Simulation summary

One NH3 molecule in Si36O75H6 model of amorphous SiO2 with a 1:6 OH-to-Si ratio (site of lowest insertion energy in one supercell, nearest atom of the unperturbed glass 2.25 Å from its center, tightest contact N–H 1.60 Å, thermal motion neglected) was studied in r²SCAN+rVV10 (remark: the glass is a bond-switching model), where its 7th highest harmonic frequency from the guest-only partial Hessian equals 520 1/cm, its 8th highest harmonic frequency from the guest-only partial Hessian equals 460 1/cm, its 9th highest harmonic frequency from the guest-only partial Hessian equals 260 1/cm, its 10th highest harmonic frequency from the guest-only partial Hessian equals 160 1/cm, its 11th highest harmonic frequency from the guest-only partial Hessian equals 110 1/cm and its 12th highest harmonic frequency from the guest-only partial Hessian equals 80 1/cm.

gaseous WOCl2 (name: dichlorooxotungsten) was studied in ωB97X-D3(BJ) (remark: a ground state's spin is unsure), where its Hirshfeld charge on W equals 0.61 e, its Hirshfeld charge on O equals -0.29 e, its charge on each chlorine atom by Hirshfeld partitioning equals -0.16 e, its Hirshfeld spin population on the W atom equals 1.85, its Hirshfeld spin population on the O atom equals -0.04 and its Hirshfeld spin on each Cl equals 0.10.

Within HSE06 on r²SCAN geometries, a Zn atom (bonded to 4 O; 3.91 Å from the defect) at an O vacancy holding one H (charge -1; as H on metal; the missing O was bonded to 3 In and 1 Ga; nearest metals Ga at 1.6 Å, In at 2.2 Å, In at 2.4 Å, In at 2.5 Å and Ga at 3.4 Å) in amorphous InGaZnO_x (In/Ga/Zn molar ratio 2/1/2) (remark: such values missed their lab check; a learned potential made the glass; it may ionize in a larger cell; metals trap two of the electrons, and in HSE06 such forms are almost never as stable as charge +1; includes a lasting rearrangement of the glass) is found to have a ⁶⁷Zn quadrupolar coupling constant C_Q of 19.6 MHz.

Within PBE0-D4//rev-vdW-DF2, crystalline Fe2(CO)6(S2) (molecular solid, P-1, 2 f.u. per primitive cell) (remark: the same calculation in rev-vdW-DF2 missed its lab check on differences between like compounds) is found to have a sublimation energy at 0 K without ZPE of 88.6 kJ mol⁻¹, a Δ_subH at 298 K of 83.8 kJ mol⁻¹ and a D4 dispersion correction to the static sublimation energy of 99.3 kJ mol⁻¹.

Within HSE06 hybrid DFT, Sn replacing Ge in argutite (GeO2) (Δμi = 0 for all elements, relative to the elemental phases) (remark: not checked against measurements) is found to have an E_form (EF at midgap) of 0.60 eV, an equilibrium charge state for a mid-gap Fermi level of 0.00 e and a formation energy at the VBM for charge state 0 of 0.60 eV.

Within r²SCAN ΔSCF on r²SCAN+rVV10 geometries, a Cl atom (bonded to Ti) of intact adsorbed TiCl4 on clean monoclinic HfO2(-111) slab (adsorbed at a surface density of 0.76 × 10¹⁴ per cm²) (remark: its lab check passed, but had no case like this) is found to have a Cl 2p3/2 core ionization energy (relative to the vacuum level of the surface with no adsorbate, calibrated using one experimental peak) of 204.34 eV.

The reaction WF6 → WF5* + F* at a full inhibitor layer of aniline (bound by aniline + OH* → C6H6N* + H2O; 4.5 per nm²) on a-Al2O3 (7.2 OH/nm²) (1.11 nm² surface unit cell) was studied in r²SCAN+rVV10 (remark: one patch of a glass that a learned potential made; the slab has a lower form), where its atoms-in-molecules (AIM) charge of the reacting Al atom at the transition state equals 2.60 e, its atoms-in-molecules (AIM) charge of the reacting O atom at the transition state equals -1.46 e, its atoms-in-molecules (AIM) charge of the reacting W atom at the transition state equals 3.17 e and its atoms-in-molecules (AIM) charge of the reacting F atom at the transition state equals -0.86 e.

gaseous Ru(NH2)⁺ (cation of: amidoruthenium) was studied in ωB97M-V//ωB97X-D3(BJ), where its spin multiplicity of the lowest electronic state equals 5.

The reaction PhSH → SPh* + H* (by S-H scission, on the surface's metal atoms; PhSH = benzenethiol) on clean TiN(100) surface (at a gas pressure of 10 Pa, in a 1.16 nm² simulation cell) was studied in transition-state theory on rev-vdW-DF2//r²SCAN+rVV10 (remark: this method missed its lab check on sticking probabilities; a structure isn't fully relaxed; with estimated vibrations), where its Arrhenius activation energy at 250 °C, relative to the adsorbed state equals 0.28 eV, its log10 of the rate constant from the adsorbed state in s⁻¹ at 250 °C equals 9.9, its lg(k_rev/s⁻¹), T = 250 °C equals 4.4 and its log10 of the reactive sticking probability at 250 °C equals 0.0.

Within r²SCAN+rVV10, the ligand transfer F* + CCl4 → Cl* + CFCl3, which hands Cl to a top Ga atom (originally bonded to 3 F and 2 O) on fluorinated β-Ga2O3(010) with 11.6 F/nm² (surface unit cell of 1.37 nm²) (remark: this method missed its lab check on barriers; the saddle may be that of another motion; the surface is metastable, as it has a lower form) is found to have an activation energy from the adsorbed state of 0.44 eV, an apparent activation barrier relative to the separated reactants of -0.23 eV and a reverse barrier from the adsorbed products of 0.42 eV.

monolayer MoS2 supported by a polar CuInP2Se6 monolayer (commensurate 2×2/1×1 heterobilayer, strain applied to the polar layer, whose dipole points at MoS2 on its Cu side) was studied in rev-vdW-DF2 (remark: not checked against measurements), where its CBO (MoS2 CBM minus polar-layer CBM) equals 0.089 eV and its MoS2 conduction band edge position versus the vacuum level outside the polar layer's bottom surface equals -4.622 eV.

gaseous RhCl(CO)2 (name: dicarbonylchlororhodium) was studied in ωB97X-D3(BJ), where its ZPE equals 0.492 eV, its minimum harmonic frequency ω_min equals 75 1/cm and its highest harmonic frequency equals 2211 1/cm.

Within HSE06-D3//r²SCAN+rVV10, adsorbed O3 on β-Si3N4(0001) with surface densities of 6.0 nm⁻² OH and 6.0 nm⁻² NH (molecular adsorbate, areal density 0.67 nm⁻²) (remark: not checked against measurements; the gap nearly closes, so it's sensitive to the cell and method; the surface is metastable, as it has a lower form) is found to have a ΔE_ads (negative means binding) of -0.25 eV.

The reaction [S]* + Hf(NMe2)4 → NMe2* + [S]Hf(NMe2)3* (Hf(NMe2)4 = tetrakis(dimethylamido)hafnium) at a full inhibitor layer of benzenethiol (bound by PhSH → C6H5* + S* + ½ H2; 1.9 per nm²) on clean Ru(0001) (1.57 nm² surface unit cell) was studied in optB88-vdW//r²SCAN+rVV10 (remark: not checked against measurements; from a constrained structure, not a true saddle), where its ΔETS (vs. separated reactants) equals 0.40 eV and its activation barrier from the adsorbed state equals 1.42 eV.

A surface Zr atom (bonded to 6 O, and to O of the adsorbate; 1.5 Å below the adsorbate-free surface's top heavy atom) beside the adsorbed product of the step O-Zr(NEtMe)3* + H2O → O-Zr(NEtMe)2(OH)* + HNEtMe (earlier: Zr(NEtMe)4 binds at O-H and loses NEtMe as HNEtMe) on hydroxylated monoclinic ZrO2(-111) surface (4.5 bridging OH/nm²) (adsorbed at a surface density of 0.75 × 10¹⁴ per cm²) was studied in PBEsol ΔSCF on r²SCAN+rVV10 geometries (remark: its lab check passed, but had no case like this; the product may have lower forms; less sure for a transition metal in a compound), where its Zr 3d5/2 BE shift from the substrate signal equals 0.00 eV.

Within transition-state theory on r²SCAN+rVV10 (no better than guessing on published processes), the initial uptake of bis(ethylcyclopentadienyl)ruthenium after the inhibitor hexamethyldisilazane (100 Pa; a layer with a one-molecule gap in each cell wherever it stays) on bare TiN(100) compared with a-Si3N4 terminated by 4.3 NH2 and 4.3 NH groups per nm² (at 10 Pa precursor) (remark: this method missed its lab check on sticking probabilities; first steps on ideal surfaces, not a film's selectivity; one patch of a glass that a learned potential made; the slab has a lower form; this approach missed its lab check on selectivity; uptake on Si3N4 is rough; uptake on TiN(100) is rough) is found to have an orders of magnitude in uptake-rate ratio, TiN(100) over Si3N4, at 250 °C of 18.7 and an orders of magnitude in uptake-rate ratio, TiN(100) over Si3N4, at 350 °C of 15.8.

Mg2Rh [I4/mmm, no. 139] (r²SCAN geometry) was studied in LAK, where its Sharvin conductance per unit area through the (001) plane equals 0.649 ×10¹⁵ S/m², its Sharvin conductance per unit area through the (100) plane equals 0.554 ×10¹⁵ S/m², its Sharvin conductance per unit area through the (110) plane equals 0.486 ×10¹⁵ S/m², its Sharvin conductance per unit area through the (101) plane equals 0.547 ×10¹⁵ S/m² and its Sharvin conductance per unit area through the (111) plane equals 0.506 ×10¹⁵ S/m².

Within rev-vdW-DF2, Al(CH3)Cl2* → Al(CH3)Cl* + Cl* on Al/Sc-terminated Al3Sc(111) (remark: this method puts whole depositions too far uphill) is found to have a reaction energy at infinite separation of the adsorbed species of -0.22 eV.

Within r²SCAN+rVV10//ωB97M-V, the gas-phase reaction CH3NC(CH3)NCO → CH3NCCH2 + NHCO (remark: the same calculation in ωB97M-V missed its lab check on main-group barriers) is found to have an Eyring activation enthalpy at 298 K (single step) of 169.8 kJ mol⁻¹.

Random vacancies on the Ni sublattice of Ni3Si [Pm-3m, no. 221] (5.8 defects per 100 lattice sites, i.e. 8% of the Ni sublattice) was studied in DFT (PBEsol), where its typical dNN(Si–Si) equals 3.39 Å, its typical shortest Si–Ni distance for each Si atom equals 2.38 Å and its typical dNN(Ni–Ni) equals 2.41 Å.

An O atom (neighbours Ga at 1.90 Å (which has 4 O), In at 2.10 Å (4 O), In at 2.11 Å (4 O); 2.5 Å from the defect) at an O vacancy holding one H (charge +1; as H on metal; the missing O was bonded to 2 In and 1 Ga; nearest metals Ga at 1.9 Å, In at 2.1 Å, In at 2.5 Å, Ga at 3.3 Å and In at 3.7 Å) in reduced-density amorphous InGaZnO4 (ρ = 4.75 g cm⁻³) was studied in HSE06 on r²SCAN geometries (remark: such values missed their lab check; a learned potential made the glass), where its C_Q (e²qQ/h) of ¹⁷O equals 5.92 MHz and its quadrupolar asymmetry equals 0.23.

Within r2SCAN meta-GGA, HfO2 in the tetragonal P42/nmc structure with In replacing 6.25% of the cations, charge-balanced by vacancies on 1.56% of the O sites (zero stress, one Hf30In2O63 special quasirandom structure (SQS)) (remark: the same calculation in r2SCAN+rVV10 missed its lab check; the tetragonal cell is distorted, and is tetragonal only on average) is found to have a ⟨ε^S⟩, static relative permittivity of 30.7, a lowest principal static κ at fixed strain of 18.9, an ε2^S (static, ε1^S ≤ ε2^S ≤ ε3^S, principal values) of 35.3 and a highest principal static relative permittivity at constant strain of 37.8.

Hexafluoroacetylacetone (enol) adsorbed on methylated a-SiO2 (SiOCH model) with 2.8 Si-CH3 and 1.4 OH per nm² (1.45 nm² surface unit cell) was studied in optB88-vdW//r²SCAN+rVV10 (remark: not checked against measurements; one patch of a glass that a learned potential made; the slab may have a lower form), where its molecular adsorption energy (negative if bound) equals -1.03 eV.

Within rev-vdW-DF2, CH3N(CH2)CH2CHN(CH3)CH3* → CH3N(CH2)CH2CHN(CH2)CH3* + H* on Co/Si-terminated CoSi(100) (remark: not checked against measurements) is found to have a reaction energy at infinite separation of the adsorbed species of 0.41 eV.

The reaction C5H14NSi* + H2 → SiMe3(NMe2) + H* at a full inhibitor layer of (dimethylamino)trimethylsilane (bound by SiMe3(NMe2) → SiC5H14N* + ½ H2; 2.0 per nm²) on clean Mo(110) (at a gas pressure of 10 Pa, in a 1.54 nm² simulation cell) was studied in transition-state theory on rev-vdW-DF2//r²SCAN+rVV10 (remark: r2SCAN+rVV10 missed its lab check on layers' densities and losses; the loss may only thin the layer), where its log10 of the net turnover frequency in s⁻¹ at 150 °C, neglecting competing reactions equals -1.1, its log10 of the net turnover frequency in s⁻¹ at 250 °C, neglecting competing reactions equals 1.3, its log10 of the net turnover frequency in s⁻¹ at 350 °C, neglecting competing reactions equals 1.7 and its log10 of the net turnover frequency in s⁻¹ at 450 °C, neglecting competing reactions equals 1.9.

Within RPBE on rescaled r²SCAN geometries, a freestanding (111) thin film (t = 0.62 nm) of Cu [Fm-3m, no. 225] (number of atomic layers: 3, T: 300 K, transport axis: [1-21]) (remark: not checked against measurements) is found to have a ballistic conductance per unit width at E − EF = -0.2 eV of 8.77 G₀/nm, a ballistic conductance per unit width at E − EF = -0.1 eV of 8.90 G₀/nm, a ballistic conductance per unit width at E − EF = +0.1 eV of 9.45 G₀/nm and a ballistic conductance per unit width at E − EF = +0.2 eV of 9.40 G₀/nm.

Within r²SCAN+rVV10, rearranged fluorinated wurtzite ZnO(10-10) with surface F, after HF adsorption to a coverage of 3.0 nm⁻² (surface unit cell of 1.34 nm²) (remark: a rebuilt layer, which a real surface needn't reach) is found to have an E_HOMO of the slab's top half (vs. vacuum level) of -7.17 eV and an E_LUMO − E_vac for the upper half of the slab of -5.23 eV.

Within RPBE//rev-vdW-DF2, the (10-12) surface of Ni2Al3 [P-3m1] (outer planes as cut: AlNi/AlNi/Al/AlNi at depths of 0.0/0.5/1.3/2.0 Å, axes: 4.0 × 4.0 × 4.9 Å) (remark: not checked against measurements) is found to have an E_surf (at mid-range chemical potentials) of 2.29 J m⁻².

the gas-phase dissociative electron attachment e⁻ + CH2tBu → CH3C(CH)(CH3)2⁻ + H (parent molecule: neopentyl radical) was studied in PBE0-D3(BJ)//ωB97X-D3(BJ) (remark: not checked against measurements), where its 0 K thermochemical threshold energy equals 3.98 eV.

The reaction Ge-S + H2O → Ge-OH + H-S of one molecule with one Ge-S bond in GeS2 in non-crystalline form (3 typical bonds, averaged) was studied in rev-vdW-DF2 on r²SCAN+rVV10 geometries (remark: barely checked against measurements; a learned potential made the glass; probably about 0.2 eV too low, to judge by coupled cluster on molecules; a higher saddle may lie on the way; at some sites a higher saddle may lie on the way), where its TS energy (relative to the isolated molecule and bare glass) equals 0.75 eV.

Within ωB97M-V//ωB97X-D3(BJ), the IrO2 + Cl⁺ dissociation channel of isolated IrO2Cl⁺ (remark: not checked against measurements) is found to have a dissociation energy at 0 K of 5.80 eV.

An O atom (neighbours Ga at 1.85 Å (which has 4 O), Zn at 1.96 Å (3 O), Zn at 1.99 Å (3 O), Zn at 1.99 Å (4 O); 2.73 Å from the defect) at an O vacancy holding one H (charge +1; as H on metal; the missing O was bonded to 1 Ga and 3 Zn; nearest metals Ga at 1.7 Å, Zn at 1.9 Å, Zn at 2.5 Å, Zn at 2.6 Å and Zn at 3.2 Å) in amorphous InGaZnO_x (In/Ga/Zn molar ratio 1/1/4) was studied in r2SCAN meta-GGA (remark: not checked against measurements; a learned potential made the glass; includes a lasting rearrangement of the glass; without the cell's charged background, about 0.2 eV higher per unit of positive charge; with the core hole its sign may differ), where its initial-state O 1s core-level shift (CLS) from the mean O binding energy in the defect-free film equals 0.18 eV and its initial-state O 1s core-level shift (CLS) from the same atom's binding energy in the pristine structure equals 0.61 eV.